Computed values

LAK on r2SCAN geometries run on melt-quenched amorphous InGaZnO₄ (quench rate 270 K/ps), Zn atom (bonded to 4 O; 2.27 Å from the defect) at an O vacancy (charge +2; the missing O was bonded to 1 In and 2 Zn; nearest metals Zn at 1.9 Å, Zn at 2.3 Å, In at 2.4 Å, Zn at 3.3 Å and In at 3.3 Å) (remark: such values missed their lab check; a learned potential made the glass) finished: ⁶⁷Zn C_Q = -41.1 MHz
r2SCAN+rVV10//rev-vdW-DF2 run on SiH₃SiH₂* decomposition to SiH₃* and SiH₂* over the Si-terminated (210) facet of TiSi (lattice parameters ordered b < c < a) (remark: the same calculation in rev-vdW-DF2 missed its lab check) finished: activation energy from the adsorbed reactant = 1.00 eV
transition-state theory on optB88-vdW//r2SCAN+rVV10 run on pristine Ru(0001), (cyclopentadienyl)tris(dimethylamido)hafnium adsorbed on a full inhibitor layer of butylamine (bound by BuNH2 → C4H10N* + ½ H2; 2.5 per nm²), less one molecule per cell,, supercell area 1.57 nm², p_gas = 10 Pa (remark: not checked against measurements; with estimated vibrations) finished: lg θeq for molecular adsorption at 250 °C, with no reactions considered = -1.2
CCSD(T)//ωB97X-D3(BJ) run on gas-phase dissociation SnMeI → SnI + CH3 (remark: not checked against measurements) finished: 0 K bond dissociation energy = 2.29 eV
HSE06 on r2SCAN geometries run on a-InGaZnO (In:Ga:Zn = 1:1:4), O atom (bonded to 4 Zn at 1.93 to 2.13 Å), defect-free quenched configuration #2 (remark: such values missed their lab check; a learned potential made the glass) finished: ¹⁷O C_Q = -2.21 MHz
r2SCAN-D4//ωB97X-D3(BJ) run on gas-phase dissociation Si(nPr) → Si + nPr (remark: not checked against measurements) finished: 0 K bond dissociation energy = 2.65 eV
RPBE//r2SCAN+rVV10 run on hydroxylated anatase TiO₂(001) [4.7 terminal OH nm⁻², 0.8 OH nm⁻² → F], reaction OH(surface) + HF(g) → F(surface) + H2O(g), 1.28 nm² slab cell (remark: not checked against measurements) finished: cumulative average reaction energy up to this coverage, starting from zero = -0.53 eV
r2SCAN-D4//ωB97X-D3(BJ) run on the reactant complex of the gas-phase ligand exchange Zn(CH3)2 + SiH3N(CH3)2 → Zn(N(CH3)2)(CH3) + SiH3CH3, singlet (remark: not checked against measurements) finished: relative enthalpy at 298 K (vs. separated reactants) = -29.4 kJ/mol
RPBE//rev-vdW-DF2 run on reaction Ta(N(CH3)2)5(g) + 3 Al(C2H5)3(g) → Al3Ta(s) + 5 CH3NCH2(g) + 9/2 C2H4(g) + 9/2 C2H6(g) + 5/2 H2(g) (remark: this method missed its lab check, putting depositions too far uphill) finished: reaction energy (electronic) = 3.66 eV, ΔG_rxn (200 °C, each gas at 1 bar) = -5.56 eV, ΔG_rxn (300 °C, each gas at 1 bar) = -7.25 eV, ΔG_rxn (400 °C, each gas at 1 bar) = -8.93 eV
ωB97M-V/SMD//B3LYP-D4 run on first transition state in the aqueous cleavage of the Si-O bond of Si(OH)2-O in the ring Si(OH)2O(SiH2O)2 (a cluster model of strained SiO2) by H3PO4, 3 further explicit waters, etchant at 1 mol/L, associative path; at this point: Si-O forms finished: Si-O Wiberg bond order (bond to the leaving group) = 0.66, intrinsic atomic orbital (IAO) charge on the Si center = 1.90 e, IAO charge q(O) of the leaving atom = -1.02 e, Wiberg bond index of the forming Si–O bond = 0.20
r2SCAN+rVV10 run on amorphous HfO2 with 6.7 OH per nm², tricarbonyl(trimethylenemethane)ruthenium adsorbed on a full inhibitor layer of acetic acid (bound by AcOH + OH* → C2H3O2* + H2O; 6.7 per nm²), less one molecule per cell,, 1.19 nm² cell (remark: not checked against measurements; one patch of a glass that a learned potential made) finished: molecular adsorption energy, E(surface + molecule) − E(surface) − E(molecule) = -0.52 eV
r2SCAN+rVV10 run on α-cristobalite SiO₂(101) with a single-silanol density of 4.9 nm⁻², band of the antisymmetric N-H stretch of NH2 bonded to Hf (one mode per cell) at the reacting site after the step O-HfCl3* + NH3 → O-HfCl2(NH2)* + HCl (earlier: HfCl4 binds at O-H and loses Cl as HCl), 1.6 nm² per periodic cell (remark: such values missed their lab check in r2SCAN+rVV10; the product may have lower forms) finished: harmonic vibrational frequency = 3565 cm-1, band position with Morse anharmonic correction = 3408 cm-1, harmonic frequency ω of the deuterated analog (D for H) = 2625 cm-1
rev-vdW-DF2 on r2SCAN+rVV10 geometries run on one Cu atom on unsupported monolayer 1H-MoS₂ with a 21.8° tilt boundary of pentagon-heptagon pairs, Mo-Mo bonded (remark: not checked against measurements; leaving the opening costs more) finished: cross-layer diffusion barrier starting at the landing site = 1.17 eV, barrier to cross the sheet from its most stable binding site = 1.14 eV
r2SCAN-D4/SMD//B3LYP-D4 run on solution reaction HF + Si(OH)₃(OGe(OH)₃) → SiF(OH)₃ + Ge(OH)₄ (solvent: water), undissociated species, c = 1 mol/L, pure H2O as implicit solvent only (remark: checked against only a few measurements; the continuum hydrates HF too weakly) finished: free-energy change ΔG from reactants to products at 25 °C = -41.7 kJ/mol
PBEsol ΔSCF on r2SCAN+rVV10 geometries run on bare, unpassivated (110) GaAs, C atom (in C2H5Zn; bonded to 3 H and C) of reacted ZnEt2 (split into C2H5Zn (on As) and C2H5 (on Ga)), θ = 0.74 nm⁻² (remark: not checked against measurements; other products may be lower) finished: core-level C 1s binding-energy shift (relative to C bonded to 3 H and C in gaseous ZnEt2) = -1.10 eV
rev-vdW-DF2//r2SCAN+rVV10 run on hydroxylated α-Al2O3(0001), with 5.1 terminal OH and 5.1 bridging OH per nm², reaction O-H* + HfCl4 → O-HfCl3* + HCl (first ligand exchange), A_cell = 1.37 nm² (remark: r2SCAN+rVV10 missed its lab check on barriers; a higher saddle may lie on the way) finished: ΔE‡ relative to separated reactants = -0.38 eV, reverse barrier from the adsorbed products = 0.17 eV
ωB97M-V//ωB97X-D3(BJ) run on gas-phase dissociative ionization e⁻ + Ti(CF3)(OMe)3 → Ti(OMe)3⁺ + CF3 + 2 e⁻ (remark: not checked against measurements) finished: thermodynamic energy threshold E_thr at 0 K = 9.35 eV
optB88-vdW//rev-vdW-DF2 run on BO on the (211) surface of rhodium (remark: the same calculation in rev-vdW-DF2 missed its lab check) finished: ΔE_form with BH₃, H₂O and H₂ gases as the energy reference = -2.83 eV
RPBE run on Al_Si substitutional defect at the (011) twin boundary in MnP-type NiSi, areal solute density 1/0.66 nm⁻² (remark: not checked against measurements) finished: ΔE_seg for the lowest-energy segregation site, bulk NiSi substitutional reference (negative = attractive) = 0.06 eV
PBE0-D3(BJ) on r2SCAN+rVV10 geometries run on non-crystalline MgSiO₃, reaction Si-O + NH3 → Si-NH2 + H-O of one molecule with one Si-O bond, at one 1.65 Å bond between the attacked Si (bonded to 4 O) and the leaving O (bonded to 1 Si and 2 Mg, at 93° and 113° to the bond), selected for its low transition state (remark: not checked against measurements; a learned potential made the glass; other bonds change too; the search is unsure in glasses with a metal) finished: encounter complex energy relative to the infinitely separated molecule and glass = -1.05 eV
r2SCAN+SOC run on orthorhombic SrHg₂ (Imma, No. 74), r2SCAN-relaxed structure, a < b < c finished: Sharvin conductance per unit area through the (001) plane = 0.341 ×10¹⁵ S/m², Sharvin conductance per unit area through the (100) plane = 0.351 ×10¹⁵ S/m², Sharvin conductance per unit area through the (010) plane = 0.357 ×10¹⁵ S/m², Sharvin conductance per unit area through the (110) plane = 0.389 ×10¹⁵ S/m², Sharvin conductance per unit area through the (101) plane = 0.357 ×10¹⁵ S/m², Sharvin conductance per unit area through the (011) plane = 0.388 ×10¹⁵ S/m²
RPBE//rev-vdW-DF2 run on CH₃NC(CH₂)NCH₃ adsorbed on Si-terminated IrSi(011) (axes b < a < c) (remark: the same calculation in rev-vdW-DF2 missed its lab check) finished: ΔE_form with CH₄, NH₃ and H₂ gases as the energy reference = 5.61 eV
PBE0-D3(BJ)/SMD//B3LYP-D4 run on titanium silicate model compound Si(OH)₃-OTi(OH)₃ undergoing Si–O cleavage by H₃PO₄ in aqueous medium, 3 additional explicit water molecules, 1 M etchant, associative mechanism (remark: this method missed its lab check; a lower path may exist; the metal has fewer neighbors than in many solids, so may react far more easily than its film; the metal may hold too few waters; forms with a further bridge, which can be much lower, were left out) finished: Gibbs free energy of activation ΔG‡ at 25 °C for the greatest climb from the reactants or any previously reached minimum = 69.7 kJ/mol, lg(k/s⁻¹) per bond from Eyring theory at 25 °C and c(etchant) = 1 mol/L = 0.6
transition-state theory on optB88-vdW//r2SCAN+rVV10 run on pristine Cu(111), reaction [C2H2O2]H* + RuO4 → [C2H2O2]ORuO2(OH)* at a full inhibitor layer of acetic acid (bound by AcOH → C2H3O2* + ½ H2; 6.7 per nm²), supercell area 1.48 nm², p_gas = 10 Pa (remark: not checked against measurements; from a constrained structure, not a true saddle; the adsorbed precursor is ionized, so this holds only at about one per cell; the product can fall back, so it assumes a further step that takes 1 s; with estimated vibrations) finished: log₁₀ of the net reaction rate per surface site (s⁻¹) at 150 °C, side reactions ignored = -2.6, log₁₀ of the net reaction rate per surface site (s⁻¹) at 250 °C, side reactions ignored = -4.6, log₁₀ of the net reaction rate per surface site (s⁻¹) at 350 °C, side reactions ignored = -5.9
r2SCAN+rVV10 run on polar orthorhombic (Pca21) HfO2 with Sc on 6.25% of the cation sites and compensating vacancies on 1.56% of the O sites, (001) film at 0% biaxial strain, one quasi-random Hf30Sc2O63 cell, single domain, axis 1 the long one and 3 along the polarization as counted from fluorite (remark: not checked against measurements) finished: elastic stiffness C11 = 397 GPa, elastic stiffness C22 = 405 GPa, elastic stiffness C33 = 405 GPa, elastic stiffness C23 = 133 GPa, elastic stiffness C13 = 119 GPa, elastic stiffness C12 = 155 GPa
DD-PBE0 on r2SCAN geometries run on Zn_i in amorphous Al₂O₃, charge q = +1, EF − E_VBM = Eg/2, mean of the per-cell minimum-energy sites (remark: not checked against measurements; a learned potential made the glass) finished: solution energy relative to a free Zn atom = -0.06 eV
DFT-HSE06 run on CaF2 (Fm-3m), O on F's site next to a vacancy of F, in the lowest form on its migration path (remark: not checked against measurements) finished: lowest principal value of the force dipole tensor at defect charge q = 0 (positive when it dilates the crystal) = -0.1 eV, intermediate eigenvalue of the elastic dipole tensor in charge state 0 (positive for lattice expansion) = 0.9 eV, P1 in the 0 charge state (elastic dipole principal values ordered P1 ≥ P2 ≥ P3, positive for dilatation of the crystal) = 1.1 eV
PBEsol ΔSCF on r2SCAN+rVV10 geometries run on Si(100)-(2×1) with two F atoms per dimer, one at each end, Ga atom (in C2H6Ga; bonded to 2 C, and to Si of the surface) of reacted GaMe3 (split into C2H6Ga (on Si) and CH3 (on Si)), θ = 0.85 nm⁻² (remark: not checked against measurements; other products may be lower) finished: shift in gallium 2p3/2 core-electron binding energy (ΔCEBE) from Ga bonded to 3 C in the free Ga(CH₃)₃ molecule = -0.39 eV
HSE06 ΔSCF on r2SCAN+rVV10 geometries run on bare Cu2O(111), Cl atom (bonded to Cu of the surface) of reacted HCl (split into Cl (on Cu) and H (on O)), coverage 0.81 per nm² (remark: not checked against measurements; another termination may be more stable; the surface is metastable, as it has a lower form; includes a rearrangement of the slab; other products may be lower) finished: Cl 2p3/2 core-electron binding energy shift (ΔCEBE) relative to Cl bound to H in an isolated HCl molecule = -4.40 eV
rev-vdW-DF2//r2SCAN+rVV10 run on bare Mo(110), reaction MoCl5 → MoCl4* + Cl* at a full inhibitor layer of methanethiol (bound by MeSH → CH3S* + ½ H2; 7.8 per nm²), less one molecule per cell,, 1.54 nm² cell (remark: not checked against measurements; from a constrained structure, not a true saddle; the adsorbed precursor is ionized, so this holds only at about one per cell; the inhibitors move aside, over an unknown barrier) finished: activation barrier from the adsorbed state = 0.95 eV
DFT-r2SCAN run on diamond (carbon), substitutional Mg adjacent to substitutional As, ground-state configuration in each charge state finished: donor level (0/+) above Ev = 1.86 eV, pressure coefficient of ε(+1/0) − EV = 8 meV/GPa, d(EC − ET)/dp, +1/0 level = -3 meV/GPa
scalar-relativistic r2SCAN run on single gas-phase pair of neutral Ne and Bi atoms, lowest electronic state found, relative to the separated-atom limit (remark: not checked against measurements) finished: pair potential V(r) at r = 0.25 Å = 7995.4 eV, pair potential V(r) at r = 0.3 Å = 5153.2 eV, pair potential V(r) at r = 0.35 Å = 3488.8 eV, pair potential V(r) at r = 0.4 Å = 2453.1 eV, pair potential V(r) at r = 0.45 Å = 1766.3 eV, pair potential V(r) at r = 0.5 Å = 1292.2 eV